DFT results

Calculations on a surface Mo atom (bonded to 10 Mo, and to 2 C of the adsorbate; level with the adsorbate-free surface's top heavy atom; one of 2 alike) beside intact adsorbed 3-hexyne on bare Mo(110) (coverage 0.89 per nm²) with r2SCAN ΔSCF on r2SCAN+rVV10 geometries (remark: its lab check passed, but had no case like this) yield a Mo 3d5/2 binding energy (referenced to the Fermi level, calibrated to one measured line) of 227.85 eV, a Mo 3d5/2 binding energy shift relative to the substrate peak of -0.04 eV, a Mo 3d5/2 initial-state shift vs. the substrate line of 0.09 eV and a Mo 3d5/2 XPS shift due to final-state effects, measured from the substrate's own peak of -0.13 eV.